{"formula": "gas-phase reaction W(OMe)6 + NH3 → W(NH2)(OMe)5 + MeOH", "xc": "transition-state theory on PBE0-D3(BJ)", "remark": "not checked against measurements; the barrier from the reactants' complex may be much higher", "log10 of the effective first-order rate constant in s⁻¹ for 100 Pa of coreactant at 200 °C": -8.7, "log10 of the effective first-order rate constant in s⁻¹ for 100 Pa of coreactant at 300 °C": -6.9, "log10 of the effective first-order rate constant in s⁻¹ for 100 Pa of coreactant at 400 °C": -5.6}
{"formula": "the gas-phase reaction Cu(dmap)2 + H2O → Cu(OH)(dmap) + Hdmap", "case": "dmap: 1-dimethylamino-2-propoxo", "xc": "transition-state theory on r2SCAN-D4//PBE0-D3(BJ)", "remark": "not checked against measurements; the saddle lies below the separated products; the barrier from the reactants' complex may be much higher", "log10 of the effective first-order rate constant in s⁻¹ for 100 Pa of coreactant at 200 °C": 0.2, "log10 of the effective first-order rate constant in s⁻¹ for 100 Pa of coreactant at 300 °C": 1.9, "log10 of the effective first-order rate constant in s⁻¹ for 100 Pa of coreactant at 400 °C": 1.9}
{"formula": "the gas-phase reaction Y(EtCp)3 + H2O → Y(EtCp)2(OH) + EtCpH", "xc": "transition-state theory on ωB97M-V//PBE0-D3(BJ)", "remark": "not checked against measurements; the saddle lies below the separated products; the barrier from the reactants' complex may be much higher", "log10 of the effective first-order rate constant in s⁻¹ for 100 Pa of coreactant at 200 °C": 0.8, "log10 of the effective first-order rate constant in s⁻¹ for 100 Pa of coreactant at 300 °C": 1.0, "log10 of the effective first-order rate constant in s⁻¹ for 100 Pa of coreactant at 400 °C": 1.1}
{"formula": "the gas-phase reaction RhCl(PF3)2 + H2 → RhH(PF3)2 + HCl", "xc": "transition-state theory on ωB97M(2)//ωB97M-V", "remark": "not checked against measurements; the saddle lies below the separated products; oxidative addition wasn't searched", "log10 of the effective first-order rate constant in s⁻¹ for 100 Pa of coreactant at 200 °C": -1.7, "log10 of the effective first-order rate constant in s⁻¹ for 100 Pa of coreactant at 300 °C": 0.1, "log10 of the effective first-order rate constant in s⁻¹ for 100 Pa of coreactant at 400 °C": 1.3}
{"formula": "gas-phase reaction Mg(dmap)2 + H2O → Mg(OH)(dmap) + Hdmap", "case": "dmap: 1-dimethylamino-2-propoxo", "xc": "transition-state theory on ωB97M(2)//PBE0-D3(BJ)", "remark": "not checked against measurements; the saddle lies below the separated products; the reactants first form a complex; the barrier from the reactants' complex may be much higher", "log10 of the effective first-order rate constant in s⁻¹ for 100 Pa of coreactant at 200 °C": 2.3, "log10 of the effective first-order rate constant in s⁻¹ for 100 Pa of coreactant at 300 °C": 3.7, "log10 of the effective first-order rate constant in s⁻¹ for 100 Pa of coreactant at 400 °C": 4.7}
{"formula": "gas-phase reaction Si(OtBu)4 + H2S → Si(OtBu)3(SH) + tBuOH", "xc": "transition-state theory on ωB97M(2)//ωB97M-V", "remark": "not checked against measurements; the barrier from the reactants' complex may be much higher", "log10 of the effective first-order rate constant in s⁻¹ for 100 Pa of coreactant at 200 °C": -17.5, "log10 of the effective first-order rate constant in s⁻¹ for 100 Pa of coreactant at 300 °C": -14.1, "log10 of the effective first-order rate constant in s⁻¹ for 100 Pa of coreactant at 400 °C": -11.6}
{"formula": "gas-phase reaction PtCp2 + H2O → PtCp(OH) + CpH", "xc": "transition-state theory on CCSD(T)//PBE0-D3(BJ)", "remark": "not checked against measurements; the saddle lies below the separated products; the barrier from the reactants' complex may be much higher", "log10 of the effective first-order rate constant in s⁻¹ for 100 Pa of coreactant at 200 °C": -5.4, "log10 of the effective first-order rate constant in s⁻¹ for 100 Pa of coreactant at 300 °C": -4.1, "log10 of the effective first-order rate constant in s⁻¹ for 100 Pa of coreactant at 400 °C": -3.1}
{"formula": "gas-phase reaction MgEt2 + H2O → MgEt(OH) + C2H6", "xc": "transition-state theory on PBE0-D3(BJ)", "remark": "not checked against measurements; the reactants first form a complex; the barrier from the reactants' complex may be much higher", "log10 of the effective first-order rate constant in s⁻¹ for 100 Pa of coreactant at 300 °C": 6.6, "log10 of the effective first-order rate constant in s⁻¹ for 100 Pa of coreactant at 400 °C": 6.1}